| Formula | Symmetry | System | Functional | Result | observed |
|---|---|---|---|---|---|
| orthorhombic Ru₃Ir | Pmm2 | -0.75% biaxial strain in the (010) plane | DFT-r2SCAN | largest Ir–ligand distance in the first coordination shell 2.698 Å; strain perpendicular to the (010) plane 0.396 % | - |
| NiFe | Pm-3m | - | DFT-PBEsol | mean density of states in a window of roughly ±0.2 eV centred on EF 1.590 states/eV per atom; ⟨vF⟩ 2.612 10⁵ m/s; spin polarization near the Fermi level -78.43 %; largest atomic spin magnetic moment 2.735 Bohr magnetons; direction-averaged Drude plasma frequency 6.789 eV; product of resistivity and electron mean free path, averaged over directions 4.779 10⁻¹⁶ Ω m² | Fe0.5Ni0.5 (alloy, Fm-3m): ordered moment = 2.54 μB (single crystal, for Fe, 300 K, disordered, neutron scattering) |
| rhombohedral ScGaN₂ | R3̄m | on the lattice of ScInN2 | DFT-PBEsol | calculated lowest direct bandgap 1.788 eV | - |
| rhombohedral Pb₇C₃Ge₄ | R3m | - | PET-MAD-S 1.6 (machine-learned potential) | E_f 0.88 eV atom⁻¹ | - |
| WMo5C6 | Amm2 | -1.5% uniaxial strain along [001] | DFT-PBEsol | largest Mo–ligand distance in the first coordination shell 2.186 Å; strain averaged over the two transverse directions 0.340 % | - |
| orthorhombic W₃MoS₄Se₄ | Pmm2 | -1% biaxial strain in the (010) plane | PET-OMat-S+D3(BJ) (machine-learned potential) | volume 18.4 Å³ per atom | - |
| trigonal Li₂CaSiO₄ | P3₁21 | - | HSE06@PBE | calculated energy band gap 6.66 eV | - |
| monoclinic HfSiN₂O | P2₁ | - | DFT-r2SCAN | hole conductivity effective mass (directional harmonic mean) 3.062 m₀; Hill-averaged shear modulus GH 44.78 GPa; VRH-averaged elastic modulus E 114.6 GPa; polycrystalline Poisson's ratio ν (Hill average) 0.279; longitudinal wave velocity of the polycrystalline aggregate 5.216 km/s | - |